DFT results

With r2SCAN ΔSCF, we obtain for amorphous Ga2O3 (defect-free, quenched sample 2) (remark: such values missed their lab check; a learned potential made the glass) a change in the average O 1s − Ga 2p binding energy difference relative to crystalline β-Ga2O3 of -0.12 eV. With r2SCAN ΔSCF, we obtain for amorphous indium gallium zinc oxide with an atomic ratio of In:Ga:Zn = 1:3:6 (defect-free) (remark: such values missed their lab check; a learned potential made the glass) a change in the mean binding-energy difference O 1s less Ga 2p (relative to crystalline β-Ga2O3, mean over 4 quenched samples) of -0.20 eV, a change in the mean binding-energy difference O 1s less Ga 2p (relative to crystalline β-Ga2O3, lowest of 4 quenched samples) of -0.25 eV, a change in the mean binding-energy difference O 1s less Ga 2p (relative to crystalline β-Ga2O3, highest of 4 quenched samples) of -0.16 eV, a 1σ of Δ⟨E_B(O 1s) − E_B(Ga 2p)⟩ over 4 quenched samples of 0.05 eV, a change in the mean binding-energy difference O 1s less In 3d (relative to crystalline In2O3, mean over 4 quenched samples) of 0.23 eV and a change in the mean binding-energy difference O 1s less In 3d (relative to crystalline In2O3, lowest of 4 quenched samples) of 0.07 eV. Calculations on amorphous indium gallium zinc oxide with an atomic ratio of In:Ga:Zn = 3:1:1 (defect-free) with r2SCAN ΔSCF (remark: such values missed their lab check; a learned potential made the glass) yield a change in the mean binding-energy difference O 1s less Ga 2p (relative to crystalline β-Ga2O3, mean over 4 quenched samples) of -0.42 eV, a change in the mean binding-energy difference O 1s less Ga 2p (relative to crystalline β-Ga2O3, lowest of 4 quenched samples) of -0.46 eV, a change in the mean binding-energy difference O 1s less Ga 2p (relative to crystalline β-Ga2O3, highest of 4 quenched samples) of -0.36 eV, a 1σ of Δ⟨E_B(O 1s) − E_B(Ga 2p)⟩ over 4 quenched samples of 0.04 eV, a change in the mean binding-energy difference O 1s less In 3d (relative to crystalline In2O3, mean over 4 quenched samples) of -0.01 eV and a change in the mean binding-energy difference O 1s less In 3d (relative to crystalline In2O3, lowest of 4 quenched samples) of -0.08 eV.